First-principles data

At the transition-state theory on rev-vdW-DF2//r2SCAN+rVV10 level, the reaction [C2H3O2]* + Ta(NMe2)5 → NMe2* + [C2H3O2]Ta(NMe2)4 (Ta(NMe2)5 = pentakis(dimethylamido)tantalum) at a full inhibitor layer of acetic acid (bound by AcOH + OH* → C2H3O2* + H2O; 0.7 per nm²) on methylated a-SiO2 representing SiOCH, with surface densities of 2.8 nm⁻² for Si-CH3 and 1.4 nm⁻² for OH (1.45 nm² slab cell, gas phase at 10 Pa) (remark: not checked against measurements; one patch of a glass that a learned potential made; the slab may have a lower form; with estimated vibrations) shows a log₁₀ of the net reaction rate per surface site (s⁻¹) at 150 °C, side reactions ignored of -21.4, a log₁₀ of the net reaction rate per surface site (s⁻¹) at 250 °C, side reactions ignored of -17.7 and a log₁₀ of the net reaction rate per surface site (s⁻¹) at 350 °C, side reactions ignored of -15.1. At the transition-state theory on ωB97M-V//r2SCAN+rVV10 level, the reaction O-[C3H9Si]* + Hf(OtBu)4 → O-Hf(OtBu)3* + [C3H9Si]OtBu (Hf(OtBu)4 = tetrakis(tert-butoxo)hafnium) at a full inhibitor layer of (dimethylamino)trimethylsilane (bound by SiMe3(NMe2) + H* → SiC3H9* + C2H7N; 2.5 per nm²), less one molecule per cell, on a-HfO2 slab with 6.7 surface OH per nm² (1.19 nm² slab cell, gas phase at 10 Pa) (remark: not checked against measurements; an unconfirmed saddle; crowded by its periodic images; one patch of a glass that a learned potential made; the separated products may be too high; with estimated vibrations) shows a log₁₀ of the net reaction rate per surface site (s⁻¹) at 150 °C, side reactions ignored of -13.7, a log₁₀ of the net reaction rate per surface site (s⁻¹) at 250 °C, side reactions ignored of -12.6 and a log₁₀ of the net reaction rate per surface site (s⁻¹) at 350 °C, side reactions ignored of -11.9. At the transition-state theory on optB88-vdW//r2SCAN+rVV10 level, the reaction [CHO2]* + Hf(NMe2)4 → NMe2* + [CHO2]Hf(NMe2)3* (Hf(NMe2)4 = tetrakis(dimethylamido)hafnium) at a full inhibitor layer of HCOOH (bound by HCOOH → CHO2* + ½ H2; 7.6 per nm²) on bare Ru(0001) (1.57 nm² cell, gas at 10 Pa) (remark: not checked against measurements; an inhibitor lifts off the surface, over an unknown barrier; includes a rearrangement of the surface; with estimated vibrations) shows a log₁₀ of the net reaction rate per surface site (s⁻¹) at 150 °C, side reactions ignored of -19.9, a log₁₀ of the net reaction rate per surface site (s⁻¹) at 250 °C, side reactions ignored of -17.4 and a log₁₀ of the net reaction rate per surface site (s⁻¹) at 350 °C, side reactions ignored of -15.7. According to transition-state theory on ωB97M-V//r2SCAN+rVV10, the reaction [C11H19O2]* + Ru(tmm)(CO)3 → [C11H19O2]Ru(tmm)(CO)2* + CO (Ru(tmm)(CO)3 = tricarbonyl(trimethylenemethane)ruthenium) at a full inhibitor layer of 2,2,6,6-tetramethyl-3,5-heptanedione (enol) (bound by Hthd + NH2* → C11H19O2* + NH3; 1.7 per nm²) on NH2/NH-terminated amorphous Si3N4 (4.3 NH2/nm², 4.3 NH/nm²) (1.16 nm² slab cell, gas phase at 10 Pa) (remark: not checked against measurements; an unconfirmed saddle; its edge-sharing tetrahedra may be unusually reactive; one patch of a glass that a learned potential made; the slab has a lower form; with estimated vibrations) has a log₁₀ of the net reaction rate per surface site (s⁻¹) at 150 °C, side reactions ignored of -22.6, a log₁₀ of the net reaction rate per surface site (s⁻¹) at 250 °C, side reactions ignored of -18.3 and a log₁₀ of the net reaction rate per surface site (s⁻¹) at 350 °C, side reactions ignored of -15.4. At the transition-state theory on r2SCAN+rVV10 level, the reaction [C5H7O2]* + Ru(EtCp)2 → EtCp* + [C5H7O2]Ru(EtCp)* (Ru(EtCp)2 = bis(ethylcyclopentadienyl)ruthenium) at a full inhibitor layer of acetylacetone (enol) (bound by Hacac → C5H7O2* + ½ H2; 2.7 per nm²) on bare W(110) (1.48 nm² cell, gas at 10 Pa) (remark: not checked against measurements; from a constrained structure, not a true saddle; the final products' energy is unknown; with estimated vibrations) shows a log₁₀ of the net reaction rate per surface site (s⁻¹) at 150 °C, side reactions ignored of -55.7, a log₁₀ of the net reaction rate per surface site (s⁻¹) at 250 °C, side reactions ignored of -45.4 and a log₁₀ of the net reaction rate per surface site (s⁻¹) at 350 °C, side reactions ignored of -38.4. At the transition-state theory on r2SCAN+rVV10 level, the reaction [C5H7O2]* + WCl5 → Cl* + [C5H7O2]WCl4* at a full inhibitor layer of acetylacetone (enol) (bound by Hacac + OH* → C5H7O2* + H2O; 3.6 per nm²), less one molecule per cell, on amorphous Al2O3 with 7.2 OH per nm² (1.11 nm² cell, gas at 10 Pa) (remark: not checked against measurements; a surface atom is drawn up, over an unknown barrier; from a constrained structure, not a true saddle; includes a rearrangement of the surface; one patch of a glass that a learned potential made; the product can fall back, so it assumes a further step that takes 1 s; the slab has a lower form; with estimated vibrations) shows a log₁₀ of the net reaction rate per surface site (s⁻¹) at 250 °C, side reactions ignored of -2.3, a log₁₀ of the net reaction rate per surface site (s⁻¹) at 400 °C, side reactions ignored of -5.0 and a log₁₀ of the net reaction rate per surface site (s⁻¹) at 550 °C, side reactions ignored of -6.6.